First-principles data

r2SCAN+U+rVV10 predicts that K3NiMn2O6 in C2/m has a density of 4.26 g/cm3.
r2SCAN+rVV10 predicts that ZnCo4S5 in Cmc21 has a density of 4.21 g/cm3, a decomposition energy (negative if stable) of 42 meV atom⁻¹ and a cohesive energy E_c of 4.25 eV/atom.
r2SCAN meta-GGA gives Os3Al4Si in P4/mmm a density of 10.90 g/cm3, a cohesive energy E_c of 5.94 eV/atom and a density of states at the Fermi level of 0.04 per eV per atom.
r2SCAN meta-GGA gives anhydrous calcium sulfate in P42nm (without spin polarization) a density of 2.35 g/cm3 and a cohesive energy E_c of 4.91 eV/atom. Experimentally, CaSO4 (Cmcm) has a cohesive energy of 2887.8 kJ/mol (298 K, standard enthalpy of atomisation). Experimentally, CaSO4 (orthorhombic, Cmcm) has a density of 2.96 g/cm³ (298 K).
r2SCAN meta-GGA predicts that CaIrCd2 in Cmcm has a density of 8.71 g/cm3, a cohesive energy E_c of 3.12 eV/atom and a density of states at the Fermi level of 0.36 per eV per atom.
r2SCAN meta-GGA gives cubic potassium germanium fluoride a density of 3.23 g/cm3, a decomposition energy (negative if stable) of 9 meV atom⁻¹ and a cohesive energy E_c of 4.20 eV/atom. When it is measured, the density is 3.01 g/cm³ (cubic).
r2SCAN+rVV10 predicts that BaGa2SnTe6 in P1 has a density of 5.52 g/cm3, a decomposition energy (negative if stable) of 44 meV atom⁻¹ and a cohesive energy E_c of 3.34 eV/atom.
r2SCAN meta-GGA gives NaBC2O6 in C2221 a density of 2.20 g/cm3, a decomposition energy (negative if stable) of 7 meV atom⁻¹ and a cohesive energy E_c of 5.77 eV/atom.
r2SCAN meta-GGA gives LuMg2TaN4 in C2 a density of 8.60 g/cm3, a decomposition energy (negative if stable) of 55 meV atom⁻¹ and a cohesive energy E_c of 5.81 eV/atom.
r2SCAN meta-GGA gives MgCuAs in Pnma a density of 5.53 g/cm3, a decomposition energy (negative if stable) of 18 meV atom⁻¹ and a cohesive energy E_c of 3.25 eV/atom.
r2SCAN+U gives Co2(AsO4)F in I41/amd a density of 4.65 g/cm3.
r2SCAN meta-GGA predicts that NaAl2F7 in I4/mmm has a density of 3.54 g/cm3 and a cohesive energy E_c of 4.98 eV/atom.